Simulation summary

| compound | symmetry | case | functional | remark | result | expt. |
|---|---|---|---|---|---|---|
| AuSbSSe | R3m | - | PBE+D3 | - | electron effective mass 0.22 m_0 | - |
| Ni1 O5 Zr2 | Cmcm | - | r2SCAN | - | largest local magnetic moment (spin contribution) 1.690 Bohr magnetons | - |
| PbSnCl4 | - | sheet, +1% uniaxial strain along a shortest lattice vector | PBE | - | ionization energy 6.82 eV | - |
| Hf1 S4 Sn1 | P-3m1 | in the unit cell of SnPtS$_4$ | HSEsol | - | computed E$_g$^dir 2.144 eV | - |
| Ga7P4As2Sb | Cm | - | PBE+D3(BJ) | doubtful | hole effective mass m$_h$* harmonically averaged over directions 0.152 m_0 | - |
| BaAl2SnO6 | R32 | at 3 GPa | PBE | - | relative change in volume ΔV/V$_0$ -2.054 % | - |
| α-trisilicon tetranitride | - | +1.5% strain along the [1-100] axis, no transverse cell relaxation | PBEsol | - | nearest-neighbor distance averaged over all atoms 1.739 Å; d$_{min}$(N–first shell) 1.731 Å; longest N–neighbour distance in the first coordination sphere 1.761 Å | - |
| Fe1 La2 O6 Ti1 | P4/mmm | - | PBE | - | volume 12.2 A^3/atom | - |
| Ga5P3As2 | R3m | - | r2SCAN | - | electron effective mass 0.20 m_0 | - |
| Ag3 Ir1 | Pmm2 | in the unit cell of CoAg$_3$ | r2SCAN | - | computed bandgap 0.00 eV | - |
| Hf1 Si4 Ti1 | F222 | - | PET-OMat-S (machine-learned potential) | - | heat of formation -0.48 eV atom⁻¹ | - |
| body-centered cubic vanadium metal | - | - | WC | - | B$_0$ 198 GPa | bulk modulus = 160 GPa (bcc) |
| Ge2InSbTe5 | P3m1 | +3% uniaxial strain along [1-100], other dimensions held | rVV10 | - | strain energy 4.748 meV/atom; tension-positive uniaxial stress 1.596 GPa | - |
| O8 Si2 Ti1 Zr1 | P321 | ordering with P321 symmetry, 100% of pairs unlike | MACE-MPA-0 (machine-learned potential) | - | volume 19.9 A^3/atom | - |
| CdZnTe2 | P3m1 | - | r2SCAN | - | electron effective mass 0.11 m_0 | - |
| Mo2 S6 W1 | P3m1 | - | LDA | - | computed E$_g$^dir 1.557 eV | - |
| O6 Pb1 Sr2 Zr1 | P4/mmm | - | PBEsol | - | ρ 6.489 g/cm3; nearest-neighbor distance averaged over all atoms 2.246 Å; lattice parameter a 4.185 Å; lattice parameter c 8.322 Å; avg. NN distance at the Pb site (6 neighbors) 2.102 Å | - |
| sodium orthothioborate | C2/c | shear strain of +3% between the [001] and [010] directions | PBEsol | - | strain energy 0.557 meV/atom; shearing stress 0.294 GPa | - |
| Co1 Cu1 Ni1 Sn1 | P2$_1$/m | - | LDA | - | net spin moment 0.26 μ_B/atom | - |
| double perovskite cesium sodium indium chloride | - | - | vdW-DF2 | - | volume 31.5 A^3/atom | - |
| indium(II) telluride | P-6m2 | - | r2SCAN+rVV10 | - | lowest optical phonon frequency at Γ (imaginary shown as negative) 16.87 cm⁻¹ | - |
| S1 Se1 Sn2 | - | ultrathin sheet, in the unit cell of Ge$_2$SSe | PBEsol | - | nearest-neighbor distance averaged over all atoms 2.653 Å; thickness between the outermost atoms 3.302 Å; average first-shell bond length around the Sn site 2.778 Å | - |
| Au2 Ba1 Se2 | I4/mmm | - | LDA | - | lowest optical phonon frequency at Γ (imaginary shown as negative) -27.95 cm⁻¹ | - |
| WMo3S8 | - | sheet, +1.5% uniaxial strain along a shortest lattice vector | GLLB-SC | - | hole effective mass m$_h$* harmonically averaged over directions 2.099 m_0 | - |
| zinc-blende aluminum monophosphide | F-43m | 1.5 GPa | PW91 | - | computed bandgap 1.57 eV | AlP (F-43m) at ambient pressure: band gap = 2.45 eV (300 K) |
| As2 Ni2 Sr1 | I4/mmm | +1% biaxial strain parallel to (001) | PBE | - | volume 18.3 A^3/atom | - |
| Ca2TiMnO6 | P4/mmm | - | r2SCAN | not the ground state; doubtful | density of states within about 0.2 eV of the Fermi energy 0.022 states/eV per atom; spin polarization near E$_F$ -17.66 % | - |
| MoReS3Se | - | sheet | PBEsol | - | density of states within about 0.2 eV of the Fermi energy 0.552 states/eV per atom | - |
| Pb3ICl5 | - | sheet | revPBE | doubtful | EA 3.81 eV | - |
| Mn2Co3Ni3 | P-4m2 | +2% uniaxial strain along [001] | MEAM (force field) | - | volume 11.3 A^3/atom | - |
| moly disulfide | - | ultrathin sheet, uniaxial Δa/a$_0$ = +2% at fixed transverse dimensions, with a the shortest lattice vector | PBE | - | computed bandgap 1.43 eV | - |
| Li1 Rb1 S1 | P6$_3$/mmc | - | PBEsol | - | ρ 2.805 g/cm3; nearest-neighbor distance averaged over all atoms 2.763 Å; lattice parameter a 4.226 Å; lattice parameter c 9.525 Å; avg. NN distance at the Rb site (12 neighbors) 3.409 Å | - |